{"formula": "Al-doped monoclinic ZrO₂ (P21/c) with 6.25% of cation sites doped, charge-compensating O vacancies on 1.56% of O sites and uncompensated O vacancies on a further 3.12%", "case": "fully relaxed, single Zr₃₀Al₂O₆₁ SQS", "xc": "DFT (PBEsol)", "remark": "not checked against measurements; the gap is narrow, which makes responses unsure", "mean static permittivity (at fixed strain)": 20.4, "mean optical permittivity": 6.03, "lowest principal static permittivity (at fixed strain)": 16.6, "middle principal static permittivity (at fixed strain)": 21.1, "highest principal static permittivity (at fixed strain)": 23.5}